DFT results

Compound; Space group; System; Theory; Result; lab value
tetragonal PdK2F4; No. 139; -; MACE-MPA-0 (machine-learned potential); bulk modulus 40 GPa; -
rhombohedral AgNaClBr; No. 160; +0.75% equibiaxial strain in (0001); PBEsol; "lowest optical phonon at the zone centre (negative if imaginary) 72.04 cm⁻¹; mean electronic relative permittivity 3.871"; -
8H-SiC; No. 186; -0.75% equibiaxial strain in (0001); GFN1-xTB (tight binding); calculated band gap 2.1 eV; unstrained SiC (8H, P63mc): band gap = 2.86 eV (indirect, exciton gap)
tetragonal ordered AgGa0.5Al0.5Te2; No. 82; -; PBE; calculated band gap 0.6 eV; -
trigonal ordered Mg0.25Cd0.25Zn0.5S; No. 156; -0.5% equibiaxial strain in (0001); rVV10; calculated smallest direct gap 1.714 eV; -
rhombohedral ordered Al0.5Ga0.5N; No. 166; -; PET-OMAD-S+D3(BJ) (machine-learned potential); volume 9 Å³ per atom; -
trigonal ordered Sc0.5Ga0.5N; No. 156; +1% equibiaxial strain in (11-20); PBE; volume 13 Å³ per atom; -
orthorhombic ordered Ba0.5Sr0.5RuO3; No. 38; -1.2% equibiaxial strain in (001); PBEsol; "density of states within about 0.2 eV of the Fermi level 0.642 states/eV per atom; energy relative to the unstrained cell 4.002 meV/atom; mean in-plane stress, positive in tension -4.024 GPa"; -